A C atom (in C5H5Co; bonded to H, 2 C and Co; one of 5 alike) of the adsorbed product of the step Co(C5H5)(CO)* → Co(C5H5)* + CO* (earlier: CoCp(CO)2 dissociates at its bond to CO) on bare W(110) (coverage 0.88 per nm²) was studied in PBEsol ΔSCF on r²SCAN+rVV10 geometries (remark: its lab check passed, but had no case like this; the product may have lower forms), where its BE(C 1s) relative to the Fermi edge with single-line experimental calibration equals 284.29 eV.
Within HSE06 ΔSCF on r²SCAN+rVV10 geometries, a C atom (in C7H6O; bonded to 3 C) of reacted benzaldehyde (turned into C8H9O (with CH3 from the slab, on Si)) on a-SiO2 capped with 2.1 trimethylsiloxy and 2.1 OH groups per nm² (areal coverage of 0.69 per square nanometer) (remark: its lab check passed, but had no case like this; one small patch, and a learned potential made the glass; the surface is metastable, as it has a lower form; other products may be lower) is found to have a binding energy Eb of the carbon 1s level with respect to the vacuum level of the surface without adsorbates (calibrated to one measured line) of 289.44 eV.
A C atom (in C7H9Mn; bonded to H, 2 C and Mn; one of 4 alike) of the adsorbed product of the step Si-H* + Mn(EtCp)2 → Si-Mn(EtCp)* + EtCpH on H-terminated Si(100)-(2×1) (one H per dimer atom) (areal coverage of 0.85 per square nanometer) was studied in r²SCAN ΔSCF on r²SCAN+rVV10 geometries (remark: its lab check passed, but had no case like this; the product may have lower forms), where its binding energy Eb of the carbon 1s level with respect to the vacuum level of the surface without adsorbates (calibrated to one measured line) equals 289.45 eV.
Within HSE06 ΔSCF on r²SCAN+rVV10 geometries, a C atom (in C12H29N3Ta; bonded to 3 H and C; one of 7 alike) of the adsorbed product of the step O-H* + Ta(NtBu)(NEt2)3 → O-Ta(NtBu)(NEt2)2* + HNEt2 on hydroxyl-covered monoclinic ZrO2(-111) with a bridging OH density of 4.5 × 10¹⁴ cm⁻² (areal coverage of 0.75 per square nanometer) (remark: its lab check passed, but had no case like this; the product may have lower forms) is found to have a binding energy Eb of the carbon 1s level with respect to the vacuum level of the surface without adsorbates (calibrated to one measured line) of 289.29 eV.
A C atom (in C6H15O3Ti; bonded to 3 H and C; one of 4 alike) of the adsorbed product of the step O-Ti(OiPr)3* + H2O → O-Ti(OH)(OiPr)2* + iPrOH (earlier: Ti(OiPr)4 binds at O-H and loses OiPr as iPrOH) on hydroxylated (-111) surface of monoclinic HfO2 with 2.3 terminal and 2.3 bridging OH groups per nm² (areal coverage of 0.76 per square nanometer) was studied in HSE06 ΔSCF on r²SCAN+rVV10 geometries (remark: its lab check passed, but had no case like this; the product may have lower forms), where its binding energy Eb of the carbon 1s level with respect to the vacuum level of the surface without adsorbates (calibrated to one measured line) equals 289.79 eV.
A C atom (in a molecule with no bond to the surface; bonded to H, 2 C and Ru; C-C 1.43 to 1.51 Å, C-Ru 2.24 Å; one of 2 alike) of intact adsorbed tricarbonyl(1,3-cyclohexadiene)ruthenium on am-Al2O3 with a surface OH concentration of 7.2 per nm² (areal coverage of 0.90 per square nanometer) was studied in PBEsol ΔSCF on r²SCAN+rVV10 geometries (remark: its lab check passed, but had no case like this; one small patch, and a learned potential made the glass; the surface is metastable, as it has a lower form), where its binding energy Eb of the carbon 1s level with respect to the vacuum level of the surface without adsorbates (calibrated to one measured line) equals 289.98 eV.
Within HSE06 ΔSCF on r²SCAN+rVV10 geometries, a C atom (bonded to 3 H and C) of intact adsorbed MeCHO on hydroxyl-covered anatase TiO2(001) with a terminal OH density of 4.7 × 10¹⁴ cm⁻² (areal coverage of 0.78 per square nanometer) (remark: the real surface's full reconstruction is left out; at best metastable, as a reacted form is lower) is found to have a binding energy Eb of the carbon 1s level with respect to the vacuum level of the surface without adsorbates (calibrated to one measured line) of 291.30 eV.
Within r²SCAN ΔSCF on r²SCAN+rVV10 geometries, a C atom (in C2H6N; bonded to 3 H and N; one of 2 alike) of the adsorbed product of the step Sn(NMe2)4 → Sn(NMe2)3* + NMe2* on bare w-ZnO(10-10) (areal coverage of 0.75 per square nanometer) (remark: its lab check passed, but had no case like this; the product may have lower forms) is found to have a binding energy Eb of the carbon 1s level with respect to the vacuum level of the surface without adsorbates (calibrated to one measured line) of 290.10 eV.
A C atom (in CH3AlCl; bonded to 3 H and Al) of reacted AlMe2Cl (split into CH3AlCl (on Ge and Si) and CH3 (on Si)) on Si0.5Ge0.5(100)-p(2×2) (clean, asymmetric-dimer model) (areal coverage of 0.82 per square nanometer) was studied in HSE06 ΔSCF on r²SCAN+rVV10 geometries (remark: its lab check passed, but had no case like this; one random arrangement of the alloy; other products may be lower), where its binding energy Eb of the carbon 1s level with respect to the vacuum level of the surface without adsorbates (calibrated to one measured line) equals 288.88 eV.
Within PBEsol ΔSCF on r²SCAN+rVV10 geometries, a C atom (bonded to O and Co, and to 3 Mo of the surface; one of 4 alike) of intact adsorbed dicobalt hexacarbonyl tert-butylacetylene on bare Mo(110) surface (areal coverage of 0.65 per square nanometer) (remark: its lab check passed, but had no case like this; partly dissociated, with a bond stretched by over 18%) is found to have a BE(C 1s) relative to the Fermi edge with single-line experimental calibration of 284.88 eV.
Within PBEsol ΔSCF on r²SCAN+rVV10 geometries, a C atom (in C4H10Ga; bonded to 2 H, C and Ga; one of 2 alike) of reacted GaEt3 (split into C4H10Ga (on As) and C2H5 (on Ga)) on clean GaAs(110) (areal coverage of 0.74 per square nanometer) (remark: its lab check passed, but had no case like this; other products may be lower) is found to have a binding energy Eb of the carbon 1s level with respect to the vacuum level of the surface without adsorbates (calibrated to one measured line) of 288.90 eV.
A C atom (in a molecule with no bond to the surface; bonded to 3 H and N; one of 4 alike) of intact adsorbed Zr(NEtMe)4 on β-Si3N4(0001) with 6.0 NH2 and 6.0 NH per nm² (coverage 0.67 per nm²) was studied in PBEsol ΔSCF on r²SCAN+rVV10 geometries (remark: its lab check passed, but had no case like this), where its binding energy Eb of the carbon 1s level with respect to the vacuum level of the surface without adsorbates (calibrated to one measured line) equals 289.60 eV.